{"compound": "C54 TiSi2", "space_group": "Fddd", "system": "Ir on Ti's site", "method": "RPBE", "remark": "not checked against measurements", "relaxation volume [Å3]": -4.7, "slope of the defect formation energy versus biaxial strain in the (001) plane (tensile positive) [meV/%]": 61, "slope of defect formation energy vs. axial tensile strain, uniaxial stress in the [100] direction [meV/%]": 44}
{"compound": "substitutional Bi on the W site in amorphous W₂N", "system": "mean of the per-site values", "method": "PBEsol on r2SCAN geometries", "remark": "not checked against measurements; a learned potential made the glass", "ΔE_sub, reference: bulk Bi, bulk W [eV]": 2.37}
{"compound": "Si", "system": "Y(Si) center, charge 0, spin 1/2, about C1 symmetry, nucleus: Si with 4 Si at 2.32 to 2.37 Å, 2.32 Å from the atom with the most spin", "method": "PBEsol on HSE06 geometries", "remark": "sensitive to the k-mesh; the isotropic part lacks core polarization", "²⁹Si isotropic hyperfine coupling constant [MHz]": -37.9, "axial component b of the ²⁹Si hyperfine tensor (A∥ = a + 2b) [MHz]": -1.62}
{"compound": "gas-phase dissociative ionization e⁻ + Te(OH)(OiPr) → Te(OH) + OiPr⁺ (rearranged) + 2 e⁻", "method": "B2GP-PLYP-D3(BJ)//ωB97X-D3(BJ)", "remark": "not checked against measurements", "thermodynamic energy threshold E_thr at 0 K [eV]": 8.08}
{"compound": "reaction Ta((CH3)3CNH)(NH2)* → Ta((CH3)3CNH)(NH)* + H* on N-terminated ε-TaN(10-11)", "method": "rev-vdW-DF2", "remark": "this method missed its lab check", "activation barrier relative to the adsorbed reactant [eV]": 0.99}
{"compound": "amorphous In-Ga-Zn oxide (In:Ga:Zn = 1:3:2)", "system": "Zn atom (bonded to 4 O; 3.29 Å from the defect) at an O vacancy (charge 0; the missing O was bonded to 3 Ga; nearest metals Ga at 1.4 Å, Ga at 1.6 Å, Ga at 3.3 Å, Zn at 3.3 Å and Zn at 3.3 Å)", "method": "DFT-r2SCAN", "remark": "not checked against measurements; a learned potential made the glass; with the core hole its sign may differ", "initial-state Zn 1s core-level binding energy shift relative to the Zn average in the defect-free film [eV]": -0.10, "initial-state Zn 1s core-level binding energy shift relative to the same atom in the defect-free structure [eV]": 0.09}
{"compound": "gaseous ReF4", "system": "name: rhenium tetrafluoride", "method": "ωB97M-V without VV10//ωB97X-D3(BJ)", "dipole moment [D]": 0.01}
{"compound": "bare RuAl(110)", "system": "Ge atom (in GeH2; bonded to 2 H, and to 2 Ru of the surface) of reacted GeH4 (split into GeH2 (on Ru) and 2 × H (on Ru)), coverage 1.00 per nm²", "method": "PBEsol ΔSCF on r2SCAN+rVV10 geometries", "remark": "not checked against measurements; a 3p hole stands in for the 3d one; other products may be lower", "ΔBE(Ge 3d5/2) vs. Ge bonded to 4 H in gas-phase GeH₄, after adding the work function Φ of the adsorbate-free surface [eV]": -3.44}
{"compound": "amorphous In-Zn-O with In:Zn = 1:3", "system": "In atom (with a share of the trapped electrons; neighbours O at 2.20, 2.28, 2.29 and 2.31 Å; nearest metal Zn at 2.73 Å; 1.7 Å from the defect) at an O vacancy holding one H (charge -1; as H on metal; the missing O was bonded to 3 In and 1 Zn; nearest metals In at 1.7 Å, Zn at 2.0 Å, Zn at 2.2 Å, Zn at 2.7 Å and Zn at 3.0 Å)", "method": "DFT-r2SCAN", "remark": "such values missed their lab check, which had only other elements; a learned potential made the glass; it may ionize in a larger cell; metals trap two of the electrons, and in HSE06 such forms are almost never as stable as charge +1", "¹¹⁵In C_Q [MHz]": -203, "EFG asymmetry parameter η": 0.54}
{"compound": "zinc-blende ZnS(110), with one H2S for each top Zn, a third of them split into SH and H", "system": "surface Zn atom (bonded to 4 S; 2.0 Å below the surface's top heavy atom; one of 6 alike)", "method": "r2SCAN+rVV10", "remark": "the surface is metastable, as it has a lower form", "min. Zn-S bond distance [Å]": 2.29, "largest bond length d(Zn–S) [Å]": 2.45}
{"compound": "monoclinic HfO₂", "system": "C(O) center, three-coordinate oxygen site, defect charge -2", "method": "DFT-PBEsol", "minimum carbon–oxygen separation r_min [Å]": 2.64, "bond-stretching force constant k between C and its nearest O neighbor [eV/Å²]": 4.6, "C–O distance to the 2nd nearest O atom [Å]": 2.70, "k_stretch(C–O) for the 2nd closest O atom to C [eV/Å²]": 4.5}
{"compound": "P_Si at a Si dangling-bond site backed by three Si atoms near the Si(001)/HfO₂ interface", "system": "0.7 Å inside the Si from interface 2, where its bottom (001) surface meets HfO₂", "method": "DFT-r2SCAN", "remark": "one site in one model; not checked against measurements", "passivation reaction energy (negative if exothermic) exchanging atoms with black P and Si (Fermi level at mid-gap of Si) [eV]": -1.05}
{"compound": "Si₂₂C₂₂O₃₃H₆₆ model of organosilicate glass (SiCOH) with a methyl-to-silicon ratio of 1", "system": "reaction Si-O + HF → Si-F + H-O of one molecule with one Si-O bond, minimum over the sampled bonds of this type", "method": "r2SCAN+rVV10", "remark": "this method missed its lab check on reaction energies; the glass is a bond-switching model", "energy of reaction from the separated gas molecule and glass, negative when energetically favored [eV]": -0.82}
{"compound": "In-Ga-Zn oxide (amorphous, 1:1:2 metal atomic ratio)", "system": "Ga atom (bonded to 4 O; 3.90 Å from the defect) at interstitial H (charge -1; as H on metal; nearest metals Zn at 1.7 Å, In at 1.9 Å, Zn at 2.7 Å, Ga at 2.9 Å and Zn at 3.4 Å)", "method": "HSE06 on r2SCAN geometries", "remark": "such values missed their lab check; a learned potential made the glass; usually not the lowest form at this charge; includes a lasting rearrangement of the glass", "⁷¹Ga NMR quadrupolar coupling parameter C_Q [MHz]": 15.5}
{"compound": "clean (0001) surface of ruthenium", "system": "reaction toluidine → C7H8N* + H* (by C-H scission; toluidine = p-toluidine), 1.01 nm² of surface per supercell", "method": "RPBE//r2SCAN+rVV10", "remark": "not checked against measurements", "final-state energy with products adsorbed, relative to reactants at infinite separation [eV]": -0.54}
{"compound": "LaAl4", "space_group": "I4/mmm", "system": "r2SCAN structure", "method": "DFT-HSE06", "(ρ₀λ)_a, constant mean free path [×10⁻¹⁶ Ω m²]": 15.3, "(ρ₀λ)_c, constant mean free path [×10⁻¹⁶ Ω m²]": 10.6, "ρλ (constant λ, from direction-averaged σ) [×10⁻¹⁶ Ω m²]": 13.3}
{"compound": "gas-phase reaction NbBr5 + NH3 → NbBr4(NH2) + HBr", "method": "transition-state theory on ωB97M(2)//PBE0-D3(BJ)", "remark": "not checked against measurements; the barrier from the reactants' complex may be much higher", "log10 k_eff (s⁻¹) per molecule at 100 Pa co-reactant pressure and 200 °C": -2.3, "log10 k_eff (s⁻¹) per molecule at 100 Pa co-reactant pressure and 300 °C": -1.5, "log10 k_eff (s⁻¹) per molecule at 100 Pa co-reactant pressure and 400 °C": -0.9}
{"compound": "gas-phase dissociative electron attachment e⁻ + InH(OMe) → InH⁻ + OCH3", "method": "B2GP-PLYP-D3(BJ)//ωB97X-D3(BJ)", "remark": "not checked against measurements", "thermodynamic energy threshold E_thr at 0 K [eV]": 1.59}
{"compound": "a-SiO₂ (4.1 OH/nm²)", "system": "reaction O-H* + SiH(NMe2)3 → O-Si(NMe2)3* + H2 (first ligand exchange), simulation box cross-sectional area: 1.45 nm2", "method": "HSE06-D3(BJ)//r2SCAN+rVV10", "remark": "r2SCAN+rVV10 missed its lab check on barriers; one patch of a glass that a learned potential made", "activation energy from the adsorbed state [eV]": 1.87, "transition-state energy relative to the separated reactants [eV]": 0.53, "back-reaction barrier from the surface-bound products [eV]": 2.15}
{"compound": "In-Ga-Zn oxide (amorphous, 5:1:6 metal atomic ratio)", "system": "Zn atom (bonded to 4 O at 1.94 to 1.99 Å), melt-quench model no. 2, without defects", "method": "LAK on r2SCAN geometries", "remark": "such values missed their lab check; a learned potential made the glass", "zinc-67 quadrupolar coupling C_Q [MHz]": 17.6}
{"compound": "reaction Ir(MeCp)(chd)* → Ir(cyclo[CH2CHCHCHCHCH])(MeCp)* + H* on Ir(111) precovered with 5.0 O per nm²", "system": "1.61 nm² cell, chd: 1,3-cyclohexadiene", "method": "optB88-vdW//rev-vdW-DF2", "remark": "the same calculation in rev-vdW-DF2 missed its lab check on clean surfaces' barriers; any barrier to entering the layer is left out", "ETS − E(gas-phase reactant) [eV]": -1.14}
{"compound": "Al in place of Hf paired with a vacancy of O at the 180° domain wall on (100) in polar orthorhombic (Pca21) Hf0.5Zr0.5O2", "system": "with the tetragonal pattern reversed and the polar layers in register, cations ordered in planes that alternate along c, charge +1, defect at (0, 0, 0) and (-0.25, -0.25, 0.25) of the non-polar parent's cell, 3-fold O site, one defect per 51 Å² of wall", "method": "PBEsol on r2SCAN+rVV10 geometries", "remark": "not checked against measurements; the wall slides freely from some places; uncorrected for its images' field, which can attract the wall", "E_bind (defect–wall, positive when attractive) [eV]": 0.703}
{"compound": "In-Ga-Zn oxide (amorphous, 4:2:3 metal atomic ratio)", "system": "O atom (bonded to 2 In, 1 Ga and 1 Zn at 1.92 to 2.30 Å), melt-quench model no. 2, without defects", "method": "DFT-r2SCAN", "remark": "such values missed their lab check; a learned potential made the glass", "¹⁷O C_Q [MHz]": -2.66, "EFG asymmetry parameter η": 0.59}
{"compound": "layered hexagonal (held flat) Al0.75Sc0.25N with Ga on 8.33% of the cation sites", "system": "clamped to the wurtzite phase's (0001) plane at +1% biaxial strain, one quasi-random Al32Sc12Ga4N48 cell", "method": "DFT (LDA)", "remark": "not checked against measurements", "relative energy with respect to the wurtzite film [meV per formula unit]": 200.1}
{"compound": "amorphous phase of ZrSiO₄", "system": "reaction Zr-O + H2O → Zr-OH + H-O of one molecule with one Zr-O bond, attack at Zr with 8 O nearest neighbors, breaking a typical 1.99 Å bond to O, which has 1 Si and 1 Zr as neighbors and a bond angle of 160°", "method": "r2SCAN+rVV10", "remark": "a learned potential made the glass; other bonds change too", "ZPE(pre-reaction complex) − ZPE(free molecule) − ZPE(empty glass) [eV]": 0.12}
{"compound": "one V atom on free-standing monolayer 1H-MoS2 with two S vacancies, one in each face and as close as they can be", "system": "at the transition state for passing through", "method": "r2SCAN+rVV10", "out-of-plane distance from the center plane of the sheet [Å]": 0.00, "net atomic charge of V from Bader analysis [e]": 1.12, "Hirshfeld moment on V [μ_B]": 0.49, "total magnetic moment [μ_B]": 1, "nearest-neighbor V–Mo distance [Å]": 2.07, "nearest-neighbor V–S distance [Å]": 2.21}
{"compound": "wurtzite-type ZnO(101̄0), clean surface", "system": "reaction Zn* + iPrOH(g) → Zn(OiPr)* + H* (on O) at a top Zn atom (originally bonded to 3 O), periodic surface cell, 1.34 nm² in area", "method": "rev-vdW-DF2//r2SCAN+rVV10", "remark": "not checked against measurements", "reaction energy of the ligand's uptake [eV]": -1.31}
{"compound": "dissociation of BH₂OCH(CH₂N(CH₃)₂)(CH₃)* into BHOCH(CH₂N(CH₃)₂)(CH₃)* and H* on Cu(111)", "method": "optB88-vdW//rev-vdW-DF2", "remark": "the same calculation in rev-vdW-DF2 missed its lab check", "activation barrier relative to the adsorbed reactant [eV]": 0.36, "ETS − E(gas-phase reactant) [eV]": -0.28}
{"compound": "reaction Ti(CH3CH(CH3)OH)(CH3CH(CH3)O)N* → Ti(CH3CH(CH3)O)N* + CH3CH(CH3)OH* on N/Ti-terminated TiN(100)", "method": "RPBE//rev-vdW-DF2", "remark": "this method puts whole depositions too far uphill", "reaction energy for separately adsorbed reactants and products [eV]": 0.66}
{"compound": "H-passivated GaN(0001), except at the reaction site", "system": "reaction NH2* + H* → NH3(g) (recombinative desorption) at two neighbouring top atoms (In-NH2 and Ga-H), three-quarters of the surface atoms H-terminated, A = 1.05 nm² per cell", "method": "HSE06-D3(BJ)//r2SCAN+rVV10", "remark": "r2SCAN+rVV10 missed its lab check on barriers; the surface rearranged as it relaxed", "energy barrier [eV]": 2.11, "reverse barrier height with respect to the products in their adsorbed state [eV]": 1.87, "ΔE‡_overall, largest rise from any state to a subsequent one, desorption step included [eV]": 2.15}
{"compound": "aqueous Si–O cleavage reaction between F⁻ and Si(OH)₃-OGe(OH)₃ (a molecular model of the oxide of SiGe)", "system": "3 added explicit waters, c(etchant) = 1 mol/L, along the associative path", "method": "r2SCAN-D4/SMD//B3LYP-D4", "remark": "this method missed its lab check; the change with temperature is unreliable", "log10 of the Eyring rate constant per bond (s⁻¹) at 80 °C and 1 M etchant": 5.1}
{"compound": "a shorted capacitor of polar (Pca21) Hf0.5Zr0.5O2 (001) between Ti-ended TiN(111) electrodes", "system": "6 cation planes thick, ordered alloy, rock-salt TiN strained to fit the film, abrupt single-domain model, polarization counted from cubic fluorite, planes counted from the interface that the polarization points away from", "method": "r2SCAN+rVV10", "remark": "not checked against measurements; the film became distorted at an interface", "PDOS of cation plane 1 at the Fermi level [per eV per cation]": 0.24, "PDOS of cation plane 2 at the Fermi level [per eV per cation]": 0.015, "PDOS of cation plane 3 at the Fermi level [per eV per cation]": 0.0032, "PDOS of cation plane 4 at the Fermi level [per eV per cation]": 0.013, "PDOS of cation plane 5 at the Fermi level [per eV per cation]": 0.054, "PDOS of cation plane 6 at the Fermi level [per eV per cation]": 0.32}